With r2SCAN, we obtain for B2NP in R3m (+3% biaxial strain in the (10-10) plane) an average volume per atom of 9.2 A^3/atom.

With LDA, we obtain for InMn2B2 in No. 65 an average volume per atom of 9.9 A^3/atom.

Calculations on HgCuLiSiS4 in No. 82 with PET-MAD-S 1.6 (machine-learned potential) yield an average volume per atom of 19.9 A^3/atom.

Calculations on PdPtRuV in No. 47 with TM yield an average volume per atom of 14.0 A^3/atom.